tetragonal AgGaSe$_2$(101) on top of cuprite Cu$_2$O(110) / r2SCAN+rVV10 with HSE06 band edges / ΔE$_v$ (AgGaSe$_2$ relative to Cu$_2$O) -0.270 eV / ΔE$_c$ (AgGaSe$_2$ relative to Cu$_2$O) -0.833 eV
hexagonal SrCuAs(10-10) on top of tetragonal PrOI(001) / r2SCAN+rVV10 with HSE06 band edges (remark: 4f levels left out) / ΔE$_v$ (SrCuAs relative to PrOI) 3.96 eV / ΔE$_c$ (SrCuAs relative to PrOI) 0.167 eV
cubic Co$_3$O$_4$(100) on top of orthorhombic SrBi$_2$Ta$_2$O$_9$(100) / r2SCAN+rVV10 with HSE06 band edges / ΔE$_v$ (Co$_3$O$_4$ relative to SrBi$_2$Ta$_2$O$_9$) 1.07 eV / ΔE$_c$ (Co$_3$O$_4$ relative to SrBi$_2$Ta$_2$O$_9$) 0.531 eV
orthorhombic InGaN$_2$(010) [wurtzite (10-10)] on top of tetragonal Ba$_4$Sb$_2$O(001) / r2SCAN+rVV10 with HSE06 band edges / ΔE$_v$ (InGaN$_2$ relative to Ba$_4$Sb$_2$O) -0.965 eV / ΔE$_c$ (InGaN$_2$ relative to Ba$_4$Sb$_2$O) -0.327 eV